Calculated properties

ωB97M-V//r²SCAN+rVV10 predicts that the reaction [C2H5O]* + HfI4 → I* + [C2H5O]HfI3 at a full inhibitor layer of ethanol (bound by EtOH + OH* → C2H5O* + H2O; 5.9 per nm²) on amorphous HfO2 with 6.7 OH per 100 Å² of surface (1.19 nm² periodic slab model) (remark: not checked against measurements; from a constrained structure, not a true saddle; one patch of a glass that a learned potential made; the products lie above the transition state) has an energy of the transition state with respect to the separated reactants of -0.86 eV.
optB88-vdW//r²SCAN+rVV10 gives the reaction C2H5S* + H2 → EtSH + H* at a full inhibitor layer of ethanethiol (bound by EtSH → C2H5S* + ½ H2; 5.9 per nm²) on pristine Mo(110) (1.54 nm² periodic slab model) (remark: r2SCAN+rVV10 missed its lab check on layers' densities and losses; a higher saddle may lie on the way; an unconfirmed saddle) an energy of the transition state with respect to the separated reactants of 0.87 eV and a largest local barrier along the path, from an on-path minimum of 1.51 eV.
ωB97M-V//r²SCAN+rVV10 predicts that the reaction N-H* + Ru(EtCp)2 → N-Ru(EtCp)* + EtCpH (Ru(EtCp)2 = bis(ethylcyclopentadienyl)ruthenium) at a full inhibitor layer of butyltrihydroxysilane (bound by Si(nBu)(OH)3 + NH2* → SiC4H11O3* + NH3; 3.4 per nm²) on amorphous Si3N4 film surface with NH2 and NH site densities of 4.3 and 4.3 nm⁻², respectively (1.16 nm² periodic slab model) (remark: not checked against measurements; from a constrained structure, not a true saddle; its edge-sharing tetrahedra may be unusually reactive; one patch of a glass that a learned potential made; the slab has a lower form) has an energy of the transition state with respect to the separated reactants of 5.67 eV, a ΔE‡ (from the adsorbed state) of 6.79 eV and a ΔETS, inhibited minus uninhibited surface, each at its best site of 3.68 eV.
optB88-vdW//r²SCAN+rVV10 predicts that the reaction O-[C3H9Si]* + RuCp2 → O-Ru(C5H5)* + [C3H9Si]C5H5 (RuCp2 = bis(cyclopentadienyl)ruthenium) at a full inhibitor layer of (dimethylamino)trimethylsilane (bound by SiMe3(NMe2) + H* → SiC3H9* + C2H7N; 2.8 per nm²), less one molecule per cell, on amorphous SiO2 with 4.1 OH per nm² (1.45 nm² cell) (remark: not checked against measurements; a higher saddle may lie on the way; an unconfirmed saddle; one patch of a glass that a learned potential made; the slab has a lower form) has an energy of the transition state with respect to the separated reactants of 2.96 eV and a ΔE‡ (from the adsorbed state) of 3.86 eV.
optB88-vdW//r²SCAN+rVV10 gives the reaction Mo(C6H6)2 → Mo(C6H6)* + C6H6* at a full inhibitor layer of acetylacetone (enol) (bound by Hacac → C5H7O2* + ½ H2; 2.7 per nm²) on pristine W(110) (1.48 nm² periodic slab model) (remark: not checked against measurements; a structure isn't fully relaxed; from a constrained structure, not a true saddle; the inhibitors move aside, over an unknown barrier) an energy of the transition state with respect to the separated reactants of 5.43 eV, a ΔE‡ (from the adsorbed state) of 6.19 eV and a ΔETS, inhibited minus uninhibited surface, each at its best site of 8.20 eV.
r²SCAN+rVV10 predicts that the reaction Hf(NMe2)4 → C8H23HfN4* + H* (by C-H scission; Hf(NMe2)4 = tetrakis(dimethylamido)hafnium) at a full inhibitor layer of acetylacetone (enol) (bound by Hacac → C5H7O2* + ½ H2; 2.5 per nm²), less one molecule per cell, on pristine Ru(0001) (1.57 nm² periodic slab model) (remark: not checked against measurements) has an energy of the transition state with respect to the separated reactants of -0.47 eV, a ΔE‡ (from the adsorbed state) of 0.58 eV, a ΔETS, inhibited minus uninhibited surface, each at its best site of 3.10 eV and a reaction energy before product desorption, relative to the separated reactants of -1.13 eV.
ωB97M-V//r²SCAN+rVV10 predicts that the reaction [C6H4N3]* + Mo(CO)6 → [C6H4N3]Mo(CO)5* + CO at a full inhibitor layer of benzotriazole (bound by benzotriazole + OH* → C6H4N3* + H2O; 3.6 per nm²), less one molecule per cell, on amorphous Al2O3 with 7.2 OH per nm² (1.11 nm² cell) (remark: not checked against measurements; an unconfirmed saddle; one patch of a glass that a learned potential made; the slab has a lower form) has an energy of the transition state with respect to the separated reactants of 0.59 eV and a ΔE‡ (from the adsorbed state) of 1.47 eV.
rev-vdW-DF2//r²SCAN+rVV10 gives the reaction Hf(NMe2)4 → Hf(NMe2)3* + NMe2* (Hf(NMe2)4 = tetrakis(dimethylamido)hafnium) at a full inhibitor layer of trichloro(propyl)silane (bound by Si(nPr)Cl3 → SiC3H7Cl2* + Cl*; 2.0 per nm²) on pristine Cu(111) (1.48 nm² periodic slab model) (remark: not checked against measurements; the inhibitors move aside, over an unknown barrier) an energy of the transition state with respect to the separated reactants of 0.24 eV, a ΔE‡ (from the adsorbed state) of 0.88 eV and a reaction energy before product desorption, relative to the separated reactants of -0.36 eV.
optB88-vdW//r²SCAN+rVV10 gives the reaction MoO2Cl2 → MoO2Cl* + Cl* at a full inhibitor layer of butanal (bound by butanal → C4H7O* + ½ H2; 5.6 per nm²) on TiN(100) (clean surface) (1.78 nm² periodic slab model) (remark: not checked against measurements; from a constrained structure, not a true saddle; the top may be a constrained point on the way into the layer) an energy of the transition state with respect to the separated reactants of 0.20 eV and a ΔETS, inhibited minus uninhibited surface, each at its best site of 3.68 eV.
r²SCAN on r²SCAN+rVV10 geometries gives the reaction Si-F + HF → Si-F + HF of one molecule with one Si-F bond in fluorosilicate glass (SiOF) with 7% F (modelled as Si36F8O68) (at one 1.59 Å bond picked for a low product, with the attacked Si bonded to 1 F and 3 O, and the leaving F to 1 Si) (remark: barely checked against measurements; the glass is a bond-switching model; probably about 0.2 eV too low, to judge by coupled cluster on molecules) a barrier height ΔE‡ relative to the infinitely separated molecule and glass of 1.31 eV and an E_act with respect to the molecule's most favorable state next to the bond of 1.64 eV.